r2SCAN+rVV10 gives the initially bare bixbyite In2O3(111) surface after replacement of 1.7 O/nm² with Cl (2 Cl per O replaced) (surface unit cell of 1.78 nm²) a valence band maximum of the slab relative to vacuum of -7.11 eV and a LUMO energy of the slab with respect to the vacuum level of -5.62 eV.
HISS + transition-state theory with r2SCAN prefactors gives interstitial H in amorphous Ga-Zn oxide (Ga:Zn = 2:1) (168-atom sample no. 4) (remark: a learned potential made the glass; the activation energy is too high, to judge by measurements) an activation energy for defect diffusion (charge +1, 100–400 °C) of 1.61 eV and a common logarithm of the pre-exponential diffusion constant D₀ in cm² s⁻¹, charge state +1, 100 to 400 °C of -0.4.
HSE gives a Si vacancy near the interface of SiO2 on Si(001) under 1.5% biaxial tension (site with 4 bonded Si neighbours, 2.1 Å into Si from interface 1) (remark: one site in one model; the defect moves or rebonds away from this site; includes a wider rearrangement of the stack; this method missed its lab check; includes rebonding) a 1D configuration coordinate offset ΔQ, charge states +2/0 of 10.5 amu^½ Å.
r²SCAN predicts that polar orthorhombic (Pca21) ZrO2 with Y on 9.38% of the cation sites and V on 9.38% of the cation sites (stress-free, one quasi-random Zr26Y3V3O64 cell) (remark: not checked against measurements; the polar phase is strongly distorted) has a mean optical dielectric constant of 5.13.
LAK predicts that AuPb2 intermetallic in I4/mcm (r2SCAN-relaxed structure) has a (ρ₀λ)_a, constant mean free path of 14.1 ×10⁻¹⁶ Ω m², a c-axis ρ₀λ figure of merit in the constant-mean-free-path approximation of 16.9 ×10⁻¹⁶ Ω m² and a resistivity-mean free path product ρλ in the constant-λ approximation (from the orientationally averaged conductivity) of 14.9 ×10⁻¹⁶ Ω m².
ωB97M-V//r2SCAN+rVV10 gives Ge2H6 adsorbed on methyl-functionalized amorphous SiO2 (model of SiOCH) with 2.8 Si-CH3/nm² and 1.4 OH/nm² (1.45 nm² surface unit cell) (remark: not checked against measurements; one patch of a glass that a learned potential made; the slab may have a lower form) an energy change on adsorption of the intact molecule (negative if bound) of -0.49 eV.
DD-PBE0 predicts that substitutional F on the O site in amorphous In-Ga-O (In:Ga = 2:1) (O site originally coordinated by four In atoms at 2.08, 2.14, 2.15 and 2.40 Å) (remark: a learned potential made the glass; not checked against measurements; one site in one model) has a (-1/+1) CTL below the CBM of -1.17 eV.
ωB97M-V/SMD//B3LYP-D4 with no outer waters gives the aqueous conversion of [Hf(C3H2O4)2(H2O)3] (distorted pentagonal bipyramidal, singlet, ligand bound by 4 carboxyl O) to [Hf(C3H2O4)(C3H3O4)(OH)(H2O)3] (pentagonal bipyramidal, singlet, ligand bound by 3 carboxyl O, protonated at carboxyl O) (balanced by liquid water; ligand, in any protonation state: malonate) (remark: not checked against measurements) a standard Gibbs free energy change at 25 °C of 13.1 kJ mol⁻¹.
HSE06 (partly with r2SCAN force constants) + T-matrix and Boltzmann transport predicts that silicon at the aluminum position (SiAl) in cubic AlP (charge state +1, free-carrier scattering neglected, defect concentration 1 × 10²⁰ cm⁻³, T = 300 K, RTA) (remark: the same calculation in r2SCAN missed its lab check on dopants that give free carriers; the defect's scattering is probably a little low) has an upper cutoff frequency for 50% of the cumulative phonon thermal conductivity of 2.8 THz and a phonon mean free path at 50% cumulative thermal conductivity of 250 nm.
RPBE//rev-vdW-DF2 gives the surface reaction Al(CH3)_ad → Al_ad + CH3_ad on Ru(10-15) (remark: this method puts whole depositions too far uphill) a reaction energy relative to isolated adsorbed species, without coadsorbate interactions of -0.11 eV.
r²SCAN gives a niobium–nitrogen defect pair (NbW–NSe) in 2H-WSe2 (2H polytype, at the measured lattice, charge 0, Cs symmetry, local vibrational mode: the highest of 3) a harmonic ¹⁴N → ¹⁵N isotope shift for the defect N atom of -19.6 cm⁻¹.
scalar-relativistic ωB97M-V gives a pair of neutral Ni and Hg atoms in vacuum (ΔE = E_pair − ΣE_atom, lowest electronic state identified) (remark: not checked against measurements) a pair potential V(r) at r = 1.4 Å of 31.22 eV, a pair potential V(r) at r = 1.5 Å of 20.13 eV, a pair potential V(r) at r = 1.6 Å of 12.92 eV, a pair potential V(r) at r = 1.8 Å of 5.204 eV, a pair potential V(r) at r = 2 Å of 1.712 eV and a pair potential V(r) at r = 2.2 Å of 0.295 eV.
r2SCAN+rVV10 predicts that rock-salt GaN co-doped with 25 at.% Mg and 25 at.% Hf (cation basis) (fully relaxed, single Ga24Mg12Hf12N48 SQS) has an average Bader charge per Ga atom of 1.70 e, an average Bader charge per Hf atom of 2.42 e, an average Bader charge per Mg atom of 1.72 e and an average Bader charge per N atom of -1.88 e.
ωB97X-D3(BJ) predicts that gaseous SiCl3(NH2) (name: aminotrichlorosilane) has a largest Cl–Si–N bond angle of 115 degrees.
r2SCAN-D4//ωB97X-D3(BJ) gives the gas-phase dissociative ionization e⁻ + InH2I → InHI + H⁺ + 2 e⁻ (remark: not checked against measurements) a thermochemical threshold Eth(0 K) of 16.35 eV.
ωB97M-V/C-PCM//B3LYP-D4 gives aqueous-phase acidic hydrolysis of the silicon–nitrogen bond by H3O⁺ in silicon nitride modeled as the Si(NH2)2F-NHSiH3 cluster (2 additional explicit H₂O, etchant at 1 mol L⁻¹, associative reaction path) (remark: this method missed its lab check) a Gibbs energy ΔG at 25 °C of the third intermediate (an adduct) referenced to infinitely separated reactants of -70.4 kJ mol⁻¹, a ΔG‡ of TS4 measured from the separated reactants at 25 °C (step with 2 H transfers) of -42.1 kJ mol⁻¹, a ΔG of adduct intermediate IM4 with respect to the separate reactants at 25 °C of -114.3 kJ mol⁻¹, a free energy of TS5 (Si-N bond breaking) at 25 °C with respect to the separated reactants of -97.4 kJ mol⁻¹ and a Gibbs free energy change from the separated reactants to the product complex at 25 °C of -125.7 kJ mol⁻¹.
harmonic transition-state theory on rev-vdW-DF2 predicts that the reaction TiCpCl3* + H* → TiCl3* + CpH* on Si-terminated C49-TiSi2(021) (axes a < c < b) (remark: this method missed its lab check on barriers; only an estimate, as no saddle converged) has a log10 of the forward rate coefficient in s⁻¹ per surface site at 200 °C, for unit coverages of the reactants of -0.3, a log10 of the forward rate coefficient in s⁻¹ per surface site at 300 °C, for unit coverages of the reactants of 2.1 and a log10 of the forward rate coefficient in s⁻¹ per surface site at 400 °C, for unit coverages of the reactants of 3.7.
optB88-vdW//rev-vdW-DF2 gives CH3C on tetragonal MoSi2(112) with Si termination (remark: the same calculation in rev-vdW-DF2 missed its lab check) a formation energy (reference species: CH4(g), H2(g)) of 1.35 eV.
r2SCAN+rVV10 gives the reaction Si-O + HBr → Si-Br + H-O of one molecule with one Si-O bond in amorphous carbon-doped silicon oxide (SiCOH) with a methyl/Si molar ratio of unity (represented by Si22C22O33H66) (at one 1.65 Å bond picked for a low product, with the attacked Si bonded to 3 O and 1 C, and the leaving O to 2 Si at an angle of 128° to the bond, before the molecule comes) (remark: the glass is a bond-switching model) a q_Bader(attacked Si) of 3.14 e and a QTAIM charge of the leaving O atom of -1.64 e.
harmonic free energies on RPBE//rev-vdW-DF2 gives layer of F adatoms on the Si-terminated (110) surface of Mo5Si3 (1.01 nm² surface supercell) (remark: not checked against measurements; rough, and ignores reactions; a lower bound, as no denser layer was counted) an equilibrium adlayer density at 200 °C in 10 Pa F2 of 17.9 per nm², an equilibrium adlayer density at 300 °C in 10 Pa F2 of 17.9 per nm² and an equilibrium adlayer density at 400 °C in 10 Pa F2 of 16.9 per nm².
harmonic transition-state theory on rev-vdW-DF2 gives the elementary step cyclo[C(CH)CHCHCHCH]* → cyclo[C(C)CHCHCHCH]* + H* on the Ir(211) surface (remark: this method missed its lab check on barriers) a log₁₀ of the forward rate constant kf (s⁻¹) at 200 °C of 10.3, a log₁₀ of the forward rate constant kf (s⁻¹) at 300 °C of 10.9, a log₁₀ of the forward rate constant kf (s⁻¹) at 400 °C of 11.2 and a lg(k_rev/s⁻¹) at 300 °C, site-normalised, unit coverages of 5.2.
r2SCAN ΔSCF on r2SCAN+rVV10 geometries predicts that a surface N atom (bonded to 2 Si, and to O of the adsorbate; 0.2 Å below the adsorbate-free surface's top heavy atom) beside reacted O3 (split into O (on Si) and O2 (on N and Si)) on bare β-Si3N4(0001) (coverage 0.67 per nm²) (remark: its lab check passed, but had no case like this; the surface is metastable, as it has a lower form; other products may be lower) has a N 1s CLS in the initial-state approximation, relative to the substrate peak of 2.80 eV.
PBEsol on r2SCAN+rVV10 geometries predicts that perovskite-phase SrSnO3 (coherently strained (111) film, biaxial ε∥ = -2%, P21/c symmetry, referred to pseudocubic axes with c ≥ b ≥ a) (remark: not checked against measurements) has a site-averaged aa component of the O Born effective charge tensor of -2.26 e, a bb component of the Born effective charge tensor averaged over O sites of -2.27 e and a mean Born effective charge Z*cc of O of -2.27 e.
PBEsol on HSE06 geometries gives cadmium at a substitutional site (CdSi) in diamond cubic Si (charge -1, spin 1/2, about Cs symmetry, nucleus: Si with 3 Si at 2.32 to 2.33 Å and 1 Cd at 2.61 Å, with the most spin) (remark: sensitive to the k-mesh) a Voronoi atomic spin population ρ of 0.245 electrons.